DFT results

Formula & Symmetry & Theory & Result \\
\hline
rhombohedral SiAsTe$_{3}$ & #148 & r2SCAN+rVV10 & electron mass (in the ab plane) 0.15 m_e; electron mass (along c) 0.38 m_e \\
YMg11Pt & C2/m & DFT-r2SCAN & shear modulus 30.4 GPa; Young's modulus 75.5 GPa; Poisson ratio 0.24; density 3.21 g/cm³; hydrostatic bulk modulus 49.2 GPa; universal anisotropy index 0.44 \\
triclinic RbPu$_{3}$O$_{9}$ & #2 & r2SCAN+U & states at the Fermi level per eV per atom of its element (Pu 6d) 0.004; states at the Fermi level per eV per atom of its element (Pu 5f) 0.18; states at the Fermi level per eV per atom of its element (O 2p) 0.027 \\
monoclinic La$_{4}$AuAsS$_{2}$ & #10 & r2SCAN+rVV10 & states at the Fermi level 0.67 per eV per atom \\
monoclinic Ba$_{2}$SnAsP & #11 & r2SCAN+SOC & valence spin splitting 0.00 meV; valence spin splitting coefficient α 0.00 eV Å; conduction spin splitting 0.00 meV; conduction spin splitting coefficient α 0.00 eV Å \\
triclinic VP$_{2}$O$_{7}$ & #2 & r2SCAN+U & energy above hull 0.0 meV/atom; density 2.71 g/cm³ \\
Hf2TiNbO & P4/mmm & DFT-r2SCAN & interband ε2 (3 eV) 13; interband ε2 (5 eV) 9.7 \\
Pd3Bi4 & C2/m & DFT-r2SCAN & elastic constant (C46) 3.9 GPa \\
monoclinic Co$_{2}$Rh$_{3}$ & #12 & DFT-r2SCAN & permittivity at 633 nm (ε1) -23; permittivity at 633 nm (ε2) 31 \\
monoclinic SrBiAuTe$_{3}$ & #11 & DFT-HSE06 & calculated least direct gap 1.17 eV; calculated band gap with spin-orbit coupling 0.26 eV; calculated least direct gap with spin-orbit coupling 0.36 eV \\
CsPmSiO4 & P21/m & DFT-r2SCAN & mean electron mass 0.55 m_e \\
monoclinic K$_{2}$Li$_{3}$IrO$_{6}$ & #12 & DFT-r2SCAN & energy of formation -1.47 eV/atom \\